When O_i in a-In-Zn-O (In:Zn = 1:2) (at a site where it rests at charge 0 as a peroxide ion, with O bonded to Zn at 2.04 Å, Zn at 2.05 Å, Zn at 2.11 Å, and O bonded to Zn at 2.01 Å, Zn at 2.02 Å, Fermi level at the conduction band minimum, against ½O2) is calculated with HSE06 (remark: a learned potential made the glass; not checked against measurements, and a related check on crystals missed; a single hole may be bound too weakly; one site in one model), the E$_{f}$ (q = -1) is 0.55 eV.

When monatomic hydrogen adsorbed on the (111) facet of Rh after adsorption of ethyl-Cp groups to an areal density of 2.5 nm⁻² (slab area 1.57 × 10⁻¹⁴ cm² per cell) is calculated with rev-vdW-DF2 (remark: this method missed its lab check on clean surfaces), the ΔE$_{f}$ (vs. H$_{2}$(g)) is -0.41 eV.

We ran r2SCAN on amorphous indium zinc oxide (In:Zn = 1:3) with self-trapped holes forming a peroxide defect of charge +2 (averaged over sites at the valence band maximum, Fermi level at the CBM, relative to the defect-free film) (remark: a learned potential made the glass; not checked against measurements, and a related check on crystals missed) and found that its E$_{f}$ (q = +2) is 2.17 eV.

We ran HSE06 on interstitial F in amorphous In-Ga-Zn oxide (In:Ga:Zn = 1:3:6) (at a site where it rests at charge -1 as a fluoride ion, with F bonded to Zn at 2.07 Å, Ga at 2.17 Å, In at 2.26 Å, Zn at 2.27 Å, Fermi level at the conduction band minimum, against ½F2) (remark: a learned potential made the glass; not checked against measurements; one site in one model) and found that its E$_{f}$ (q = -1) is -3.23 eV.

We ran DD-PBE0 on the nitrogen-on-oxygen substitutional defect in amorphous indium-gallium-zinc oxide (In:Ga:Zn molar ratio of 2:3:1) (in place of an O atom that was bonded to Ga at 1.81 and 1.87 Å and In at 2.25 Å, Fermi level at the bottom of the conduction band, with 1/2 N$_{2}$ and 1/2 O$_{2}$ as references) (remark: a learned potential made the glass; not checked against measurements, and a related check on crystals missed; a single hole may be bound too weakly; one site in one model) and found that its E$_{f}$ (q = 0) is 4.71 eV.

When CH$_{3}$C(CH)CH$_{2}$/Mo(321) is calculated with r2SCAN+rVV10//rev-vdW-DF2 (remark: the same calculation in rev-vdW-DF2 missed its lab check), the E$_{f}$ (vs. CH$_{4}$(g), H$_{2}$(g)) is 2.15 eV.

When Co(CH3C(O)CHC(CH2)O)(acac) adsorbed on Co(0001) (acac: acetylacetonate) is calculated with optB88-vdW//rev-vdW-DF2 (remark: the same calculation in rev-vdW-DF2 missed its lab check), the ΔE$_{form}$ (ref. Co(s), CH$_{4}$(g), H$_{2}$O(g), H$_{2}$(g)) is 8.65 eV.

When Ni(cyclo[CCHCHCHCH])* on Ni(111) is calculated with rev-vdW-DF2 (remark: this method missed its lab check), the formation energy relative to Ni(s), CH$_{4}$(g) and H$_{2}$(g) is 5.75 eV.

We ran HSE06 on nitrogen vacancy (V_N) in the vicinity of the Si$_{4}$O$_{5}$N$_{2}$/Si(001) interface (0.1 Å from interface 2 on the amorphous Si$_{4}$O$_{5}$N$_{2}$ side, bonded to 3 Si atoms, E$_{F}$ at the valence-band top of Si, relative to molecular N$_{2}$) (remark: one site in one model; includes a wider rearrangement of the stack; not checked against measurements) and found that its E$_{f}$ (q = -1) is 3.93 eV.

When N/Ti-terminated TiN(100) with adsorbed Ti(NH$_{3}$)I$_{4}$ is calculated with r2SCAN+rVV10//rev-vdW-DF2 (remark: the same calculation in rev-vdW-DF2 missed its lab check), the ΔE$_{form}$ (ref. Ti(s), HI(g), NH$_{3}$(g), H$_{2}$(g)) is -10.22 eV.

We ran r2SCAN on F on O's site in amorphous InGaZnO4 of low density (5.53 g/cm³) (at an O site originally bonded to Zn at 1.84 Å, Zn at 1.87 Å, In at 2.11 Å, Fermi level at the conduction band minimum, against ½F2 and ½O2) (remark: a learned potential made the glass; not checked against measurements; one site in one model; may include the glass's own relaxation; includes a lasting rearrangement of the glass) and found that its E$_{f}$ (q = +1) is -1.32 eV.

When CH$_{3}$CH(CH$_{2}$)OH/W(110) is calculated with r2SCAN+rVV10//rev-vdW-DF2 (remark: the same calculation in rev-vdW-DF2 missed its lab check), the ΔE$_{form}$ with CH$_{4}$, H$_{2}$O and H$_{2}$ gases as the energy reference is 1.30 eV.

When cyclo[CH(SiCl2)CHCHCHCH] adsorbed on Sc/Si-terminated ScSi(010) (axes c < a < b) is calculated with RPBE//rev-vdW-DF2 (remark: the same calculation in rev-vdW-DF2 missed its lab check; the program warned about an electronic state), the formation energy (gas-phase reference states: HCl, SiH$_{4}$, CH$_{4}$, H$_{2}$) is 4.03 eV.

We ran rev-vdW-DF2 on Al(N(CH$_{3}$)$_{2}$)(C$_{2}$H$_{5}$) on the Al-terminated γ-TiAl(110) surface (remark: this method missed its lab check) and found that its ΔE$_{form}$ (ref. Al(s), CH$_{4}$(g), NH$_{3}$(g), H$_{2}$(g)) is 1.15 eV.

We ran RPBE//rev-vdW-DF2 on Ti(N(CH3)2)Cl adsorbed on Si-terminated C49-TiSi2(021) (axes a < c < b) (remark: the same calculation in rev-vdW-DF2 missed its lab check) and found that its formation energy w.r.t. Ti(s) + CH$_{4}$(g) + NH$_{3}$(g) + HCl(g) + H$_{2}$(g) is -0.27 eV.

We ran HISS on the fluorine-on-oxygen substitutional defect in amorphous indium-gallium-zinc oxide (In:Ga:Zn molar ratio of 1:2:1) (on a threefold O site with Ga neighbors at 1.82, 1.85 and 2.09 Å in the pristine host, Fermi energy at the conduction band edge, with respect to ½F$_{2}$ and ½O$_{2}$) (remark: a learned potential made the glass; not checked against measurements; one site in one model) and found that its E$_{f}$ (q = +1) is -0.31 eV.